Computed values

formula  system  theory  remark  stable charge state across the Si0.75Ge0.25 band gap [e]
O vacancy near the interface of SiO2 on a Si0.75Ge0.25(110) layer strained to the Si lattice  at a depth of 5.1 Å in amorphous SiO2 from interface 1, 2-fold coordinated by Si  r2SCAN meta-GGA  one site in one model; shallow levels aren't counted  0.00